DFT results

[r²SCAN+D3(BJ)] Ge2H4O2SSe (Pc, no. 7): mean electron effective mass = 0.76 m_e
[SOGGA] C26H12Br4GaS14 (P21/m), +1.6% biaxial strain in the (001) plane, other dimensions held: density of states within about 0.4 eV of the Fermi level = 0.058 states/eV per atom
[hybrid DFT (HSE06)] Cu5InF8 (C2/m, no. 12): volume = 15.2 Å³/atom
[SCAN+rVV10] InGa2B2Bi5 (R3m, no. 160), +3.6% biaxial strain in the (0001) plane: density of states within about 0.2 eV of the Fermi level = 0.207 states/eV per atom
[DFT (r2SCAN)] Ni5Ge (C2/m), +1% biaxial strain in the (100) plane: computed band gap = 0.00 eV
[PBEsol+DMFT] VMnCoPd (Pmmm, no. 47), on the lattice of VMnCoNi: largest lasting moment of a d shell in the paramagnet = 1.171 μB, largest instantaneous moment of a d shell = 2.269 μB, mass enhancement of the quasiparticles = 2.178
[PBEsol+DMFT] CoPd7 (Fm-3m, no. 225): computed band gap = 0.00 eV
[evGW0@r²SCAN] Cs3H2F (Immm, no. 71): computed smallest direct gap = 5.589 eV, median energy of the optical transitions = 14.12 eV